First-principles data

We ran HSE06 hybrid DFT on SiIBr2 (C2/m, monoclinic) and found that its calculated lowest direct bandgap is 4.47 eV.
We ran HSE06 hybrid DFT on SnBr2F2 (I4/mmm, tetragonal) and found that its calculated lowest direct bandgap is 2.79 eV.
We ran HSE06 hybrid DFT on scheelite-type hafnium germanate and found that its calculated lowest direct bandgap is 6.40 eV, its calculated band gap including spin-orbit coupling is 6.22 eV, its ρ is 8.46 g cm⁻³ and its E_hull (compound itself excluded from the hull) is -17 meV per atom.
When Sr3PbTe4 (P4/mmm) is calculated with HSE06 hybrid DFT, the calculated lowest direct bandgap is 1.83 eV.
When LaAuO2 (R-3m, rhombohedral) is calculated with HSE06 hybrid DFT, the calculated lowest direct bandgap is 3.84 eV, the ρ is 7.90 g cm⁻³ and the E_hull (compound itself excluded from the hull) is 25 meV per atom.
We ran HSE06 hybrid DFT on PaO2H (Fm-3m, cubic) and found that its calculated lowest direct bandgap is 1.91 eV.
When RbAuTe (Pnma, orthorhombic) is calculated with r2SCAN+rVV10, the calculated lowest direct bandgap is 1.85 eV.
When Cs3YF6 (R-3, rhombohedral) is calculated with HSE06 hybrid DFT, the calculated lowest direct bandgap is 8.32 eV.
We ran HSE06 hybrid DFT on CaHfN2 (P4/nmm, tetragonal) and found that its calculated lowest direct bandgap is 2.85 eV.
We ran HSE06 hybrid DFT on InTeBr (P21/c, monoclinic) and found that its calculated lowest direct bandgap is 2.52 eV.
We ran HSE06 hybrid DFT on Ag2SnTe3 (Imm2, orthorhombic) and found that its calculated lowest direct bandgap is 0.07 eV, its ρ is 5.87 g cm⁻³ and its E_hull (compound itself excluded from the hull) is -18 meV per atom.
When LiScZrO4 (P4322) is calculated with HSE06 hybrid DFT, the calculated lowest direct bandgap is 5.32 eV.
When Tl2PdSe2 (Pbam) is calculated with HSE06 hybrid DFT, the calculated lowest direct bandgap is 0.86 eV.
We ran HSE06 hybrid DFT on BaMgO2 (P3121, trigonal) and found that its calculated lowest direct bandgap is 4.82 eV.
When Y2MgHfS6 (P21/c, monoclinic) is calculated with HSE06 hybrid DFT, the calculated lowest direct bandgap is 3.15 eV.
When NaCa2IO6 (P21/c) is calculated with HSE06 hybrid DFT, the calculated lowest direct bandgap is 5.02 eV.
We ran r2SCAN meta-GGA on LaScSe3 (Cmcm, orthorhombic) and found that its calculated lowest direct bandgap is 1.06 eV.
When Ac2CoScO6 (Fm-3m, cubic) is calculated with DFT (PBEsol), the calculated lowest direct bandgap is 1.34 eV.
When SrCdMn2O6 (C2221, orthorhombic) is calculated with r2SCAN+U, the calculated lowest direct bandgap is 2.51 eV.
We ran HSE06 hybrid DFT on Ra2BiTaO6 (R32, rhombohedral) and found that its calculated lowest direct bandgap is 3.05 eV, its ρ is 9.47 g cm⁻³ and its E_hull (compound itself excluded from the hull) is 29 meV per atom.
When RbAuO2 (Cmcm, orthorhombic) is calculated with HSE06 hybrid DFT, the calculated lowest direct bandgap is 3.85 eV, the ρ is 5.90 g cm⁻³ and the E_hull (compound itself excluded from the hull) is -113 meV per atom. Experimentally, RbAuO2 (Cmcm) has a density of 6.2 g/cm³ (KCuO2 type, X-ray diffraction).
We ran HSE06 hybrid DFT on Cs2SrPbSn3 (P21/m, monoclinic) and found that its calculated lowest direct bandgap is 1.40 eV.
We ran HSE06 hybrid DFT on CaLa2Te4 (I-42d) and found that its calculated lowest direct bandgap is 1.85 eV.
We ran HSE06 hybrid DFT on AcSCl (P4/nmm) and found that its calculated lowest direct bandgap is 4.44 eV.
When Mg(BrO3)2 (P21/c) is calculated with HSE06 hybrid DFT, the calculated lowest direct bandgap is 6.22 eV.
We ran HSE06 hybrid DFT on LiYZr2O6 (Pmc21) and found that its calculated lowest direct bandgap is 6.14 eV.
When Sm2MnReO6 (P21/c, monoclinic) is calculated with HSE06 hybrid DFT (remark: 4f levels left out), the calculated lowest direct bandgap is 3.02 eV.
When Lu2MgS4 (Fd-3m, cubic) is calculated with HSE06 hybrid DFT, the calculated lowest direct bandgap is 2.89 eV, the ρ is 5.05 g cm⁻³ and the E_hull (compound itself excluded from the hull) is -13 meV per atom.
When barium carbonate (I41, tetragonal) is calculated with HSE06 hybrid DFT, the calculated lowest direct bandgap is 5.41 eV and the ρ is 4.30 g cm⁻³. Measurements on BaCO3 (Pnma) find a density of 4.3 g/cm³ (synthetic).
When Sr(OH)Br (P213) is calculated with r2SCAN+rVV10, the calculated lowest direct bandgap is 5.37 eV.
When elpasolite Cs2NaScBr6 is calculated with HSE06 hybrid DFT, the calculated lowest direct bandgap is 4.56 eV, the ρ is 3.84 g cm⁻³ and the E_hull (compound itself excluded from the hull) is -5 meV per atom.
When Cs3CrF5 (P4/mbm, tetragonal) is calculated with r2SCAN+U, the calculated lowest direct bandgap is 2.19 eV.